Simulation summary

| crystal | space group | system | functional | remark | result | experimental value |
|---|---|---|---|---|---|---|
| SnGeBi4Se4Te4 | - | neutral V_Se center (site 1 of 4) in a sheet, 28-atom host supercell | r2SCAN meta-GGA | doubtful | valence band maximum below the vacuum level 5.0 eV | - |
| Ga2InMn9 | P-62m | - | GGA-PBEsol | doubtful | density 8.760 g/cm3; mean nearest-neighbour distance 2.447 Å; lattice constant a 4.503 Å; lattice parameter c 8.081 Å; mean bond length at the Ga site for 12-fold coordination 2.614 Å; mean bond length at the In site for 12-fold coordination 2.626 Å | - |
| AlMn2Nb | Fm-3m | neutral V_Nb center, 32-atom host supercell, chemical potentials taken from the elemental phases | MACE-MPA-0 (machine-learned potential) | - | formation energy E_f 3.2 eV | - |
| PtCoSi4(101) slab | P4/mmm | thickness t = 12.8 Å | GGA-PBEsol | - | calculated energy gap 0.0 eV | - |
| LiOH | P4/nmm | freestanding sheet, 4-layer stack | r2SCAN+D3(BJ) | doubtful | calculated energy gap 4.6 eV | - |
| Ni4Pt2Fe(11-20) slab | R-3m | thickness t = 4.0 Å | GGA-PBE | - | γ_surf 2.0 J m-2 | - |
| Al2GaIn3Sb6 | Cm | neutral V_Sb center (site 6 of 6), 36-atom host supercell, chemical potentials taken from the elemental phases | PET-MAD-S 1.6 (machine-learned potential) | - | formation energy E_f 3.3 eV | - |
| C40 TaSi2 | - | - | vdW-DF-cx | doubtful: it includes the strain energy of another functional's geometry | ΔHf -0.5 eV atom⁻¹ | formation enthalpy -28 kcal/mol (C40) |
| D03 GaFe3(110) slab | Fm-3m | thickness t = 8.0 Å | GGA-PBEsol | - | mean nearest-neighbour distance 2.415 Å; distance between the top and bottom atomic planes of the slab 6.599 Å; shortest nearest-neighbor distance 2.372 Å | - |
| ordered Zr0.25Ti0.75O2(010) slab | Cmmm | thickness t = 9.8 Å | r2SCAN meta-GGA | - | γ_surf 1.0 J m-2 | - |
| ordered WSe1.5S0.5 | Cm | freestanding sheet, 2-layer stack | RPBE | doubtful | CBM depth below vacuum 3.9 eV | - |
| bcc Nb(110) slab | - | thickness t = 9.2 Å | SevenNet-l3i5 (machine-learned potential) | - | γ_surf 1.9 J m-2 | Nb (Im-3m): mean surface energy 2.21 J/m² (at melting point, in vacuum, zero creep) |